Computed values

3C-AlN, external pressure of 3 GPa by r2SCAN → enthalpy referenced to the hexagonal wurtzite (WZ) structure 24.52 meV/atom
ordered Si₀.₅Ge₀.₅ (No. 119), external pressure of 2 GPa by PET-OMat-S (machine-learned potential) → enthalpy referenced to the hexagonal wurtzite (WZ) structure 261.2 meV/atom
CdS (No. 194), external pressure of 3 GPa by r2SCAN (remark: doubtful: it includes the strain energy of another functional's geometry) → enthalpy referenced to the hexagonal wurtzite (WZ) structure 49.44 meV/atom
B1 MgTe, external pressure of 3 GPa by LDA → enthalpy referenced to the hexagonal wurtzite (WZ) structure -108.1 meV/atom